CdSn<sub>4</sub>Se<sub>5</sub> (space group I4/mmm) was studied in DFT-LDA, where its formation energy from the elements equals -0.48 eV per atom.

Within DFT-LDA, MoSSe (space group P3m1) is found to have a formation energy from the elements of -0.91 eV per atom.

Within HSE06 hybrid DFT, Nb5VCoAg (space group Pmm2) (remark: doubtful: it includes the strain energy of another functional's geometry) is found to have a formation energy from the elements of 0.22 eV per atom.

Within MACE-MPA-0 (machine-learned potential), Nb<sub>2</sub>TiZr<sub>2</sub>N<sub>5</sub> (space group R3m) is found to have a formation energy from the elements of -1.42 eV per atom.